Computed values

Task: estimate the BEEF-vdW result for O substituting for N in Mn3GaN (R-3m) (1 in 7).
Answer: mean density of states in a window of roughly ±0.4 eV centred on EF 0.770 states/eV per atom, spin polarization near EF -13.10 %, total spin magnetic moment of the cell 19.79 μB and largest atomic spin magnetic moment 1.033 μB

Q: What does PBEsol give for La6GeBi2Te3 (C2/m)?
A: The mean density of states in a window of roughly ±0.4 eV centred on EF is 0.388 states/eV per atom.

Q: What does HSE06 give for Hf substituting for Mo (site 3 of 5) in TaWMo14 (P4/mmm) (1 in 28)?
A: The mean density of states in a window of roughly ±0.4 eV centred on EF is 0.388 states/eV per atom.

Q: What does r2SCAN give for lithium replacing gold (Li_{Au}) in tetragonal AuCa2Sr (P4/mmm) (site fraction 1/8)?
A: The mean density of states in a window of roughly ±0.4 eV centred on EF is 0.868 states/eV per atom.

Task: estimate the HSEsol result for a neutral vacant boron site (Va_{B}) in cubic Fe6Ta2B (Fm-3m) (supercell of 36 atoms).
Answer: mean density of states in a window of roughly ±0.4 eV centred on EF 0.659 states/eV per atom, spin polarization near EF -40.04 % and largest atomic spin magnetic moment 2.109 μB

Task: estimate the HSE06 result for a neutral vacant hafnium site (Va_{Hf}) (site 1 of 2) in rhombohedral Zr2Hf3C4N (R-3m) (supercell of 30 atoms) (remark: doubtful: the cell's symmetry or starting geometry may have kept it from a lower structure).
Answer: mean density of states in a window of roughly ±0.4 eV centred on EF 0.201 states/eV per atom

Task: estimate the SG4 result for Pt substituting for Fe in BaFe2Al9 (P6/mmm) (1 in 4).
Answer: mean density of states in a window of roughly ±0.4 eV centred on EF 0.418 states/eV per atom

Q: What does r2SCAN+rVV10 give for monoclinic GeBiTe3 (P21/m)?
A: The mean density of states in a window of roughly ±0.4 eV centred on EF is 0.479 states/eV per atom.

Q: What does PBEsol give for BaCrS3 (P63/mmc)?
A: The mean density of states in a window of roughly ±0.4 eV centred on EF is 0.599 states/eV per atom, the spin polarization near EF is 54.39 % and the largest atomic spin magnetic moment is 1.639 μB.

Task: estimate the HISS result for a neutral O interstitial in TaAl2 (Pnma) (24-atom cell).
Answer: mean density of states in a window of roughly ±0.4 eV centred on EF 0.287 states/eV per atom

Task: estimate the LDA result for iridium replacing tantalum (Ir_{Ta}) in D022 tantalum trialuminide (site fraction 1/9).
Answer: mean density of states in a window of roughly ±0.4 eV centred on EF 0.239 states/eV per atom

Task: estimate the PBEsol result for tin replacing platinum (Sn_{Pt}) in damiaoite (In2Pt) (6.25% Sn doping) (remark: doubtful).
Answer: mean density of states in a window of roughly ±0.4 eV centred on EF 0.354 states/eV per atom

Q: What does HSE12 give for arsenic replacing tin (As_{Sn}) (site 1 of 3) in orthorhombic Sn4Ag3MgBa2 (C222) (site fraction 1/12)?
A: The mean density of states in a window of roughly ±0.4 eV centred on EF is 0.332 states/eV per atom.

Task: estimate the PBEsol result for a neutral vacant boron site (Va_{B}) (10-fold site) in orthorhombic Mn5B3 (Fmmm) (supercell of 32 atoms) (remark: doubtful: it relaxed to a cell whose proportions differ from the given one's by over 8%).
Answer: mean density of states in a window of roughly ±0.4 eV centred on EF 0.937 states/eV per atom, spin polarization near EF 37.64 %, total spin magnetic moment of the cell 24.02 μB and largest atomic spin magnetic moment 1.333 μB

Q: What does PBEsol give for Sr3InGaSn2 (Imm2)?
A: The mean density of states in a window of roughly ±0.4 eV centred on EF is 0.356 states/eV per atom.

Q: What does HSE06 give for hafnium replacing zirconium (Hf_{Zr}) (site 2 of 2) in hexagonal Zr3CaN4 (P63/mmc) (site fraction 1/18)?
A: The mean density of states in a window of roughly ±0.4 eV centred on EF is 0.196 states/eV per atom.

Task: estimate the HSE12 result for Cd substituting for Mg (14-fold site) in Mg3La4Ge (P4/mmm) (1 in 12).
Answer: mean density of states in a window of roughly ±0.4 eV centred on EF 0.664 states/eV per atom

Q: What does BEEF-vdW give for Na substituting for Sr in SrRuIr2Ga4 (R-3m) (1 in 4)?
A: The mean density of states in a window of roughly ±0.4 eV centred on EF is 0.416 states/eV per atom.

Q: What does r2SCAN give for neutral antisite lanthanum on the rhodium sublattice (La_{Rh}) in hexagonal RhLa2Si3 (P6/mmm) (supercell of 24 atoms)?
A: The mean density of states in a window of roughly ±0.4 eV centred on EF is 0.443 states/eV per atom.

Q: What does r2SCAN give for bromine replacing tellurium (Br_{Te}) in monoclinic RuLa3Te (C2/m) (site fraction 1/6) (remark: doubtful: the cells may differ in a second way, such as a distortion that only some of them made, so their differences needn't come from the stated change)?
A: The mean density of states in a window of roughly ±0.4 eV centred on EF is 0.692 states/eV per atom.

Task: estimate the PBEsol result for barium replacing strontium (Ba_{Sr}) (site 2 of 4) in triclinic Ca3Sr7 (P-1) (site fraction 1/21).
Answer: mean density of states in a window of roughly ±0.4 eV centred on EF 1.372 states/eV per atom

Q: What does HSE06 give for Rh substituting for Co (6-fold site) in Co2Al5 (P63/mmc) (1 in 8) (remark: doubtful: the average over energy may be far from the value at the Fermi level itself, and can even change the other way)?
A: The mean density of states in a window of roughly ±0.4 eV centred on EF is 0.143 states/eV per atom.

Q: What does r2SCAN+rVV10 give for HfPtSe3Te (C2/m)?
A: The mean density of states in a window of roughly ±0.4 eV centred on EF is 0.204 states/eV per atom.

Q: What does TASK give for a neutral Ti-on-Pd antisite in TiPdTe4 (P-3m1) (24-atom cell)?
A: The mean density of states in a window of roughly ±0.4 eV centred on EF is 0.523 states/eV per atom.

Q: What does r2SCAN give for a neutral Al-on-Ta antisite in HfTaAl4 (F-43m) (24-atom cell)?
A: The mean density of states in a window of roughly ±0.4 eV centred on EF is 0.425 states/eV per atom.

Task: estimate the r2SCAN result for a neutral vacant cobalt site (Va_{Co}) in tetragonal Ni2CoW (I-4m2) (supercell of 32 atoms).
Answer: mean density of states in a window of roughly ±0.4 eV centred on EF 0.717 states/eV per atom

Q: What does HSE06 give for orthorhombic Pd2B (Pnnm)?
A: The mean density of states in a window of roughly ±0.4 eV centred on EF is 0.207 states/eV per atom.

Task: estimate the HSE06 result for neutral interstitial germanium (Ge_{i}) in trigonal Ni6CoGe4 (P3m1) (supercell of 33 atoms) (remark: doubtful: the average over energy may be far from the value at the Fermi level itself, and can even change the other way).
Answer: mean density of states in a window of roughly ±0.4 eV centred on EF 0.360 states/eV per atom

Task: estimate the HSE06 result for Fe substituting for Ga (next to 6 Ga and 6 Ti) in Ti3TaGa2N2 (P3m1) (1 in 8).
Answer: mean density of states in a window of roughly ±0.4 eV centred on EF 0.318 states/eV per atom, spin polarization near EF 4.81 %, total spin magnetic moment of the cell 1.758 μB and largest atomic spin magnetic moment 3.261 μB

Q: What does PBEsol give for orthorhombic BiCu3Se4 (Pmm2)?
A: The mean density of states in a window of roughly ±0.4 eV centred on EF is 0.584 states/eV per atom.

Task: estimate the r2SCAN result for neutral interstitial hafnium (Hf_{i}) in tetragonal AuCo2Hf5 (I4/mcm) (supercell of 32 atoms).
Answer: mean density of states in a window of roughly ±0.4 eV centred on EF 0.831 states/eV per atom

Task: estimate the r2SCAN result for gallium replacing iron (Ga_{Fe}) (site 1 of 6) in hexagonal CoFe11 (P-6m2) (9.09% Ga doping).
Answer: mean density of states in a window of roughly ±0.4 eV centred on EF 0.977 states/eV per atom, spin polarization near EF -67.53 % and largest atomic spin magnetic moment 2.611 μB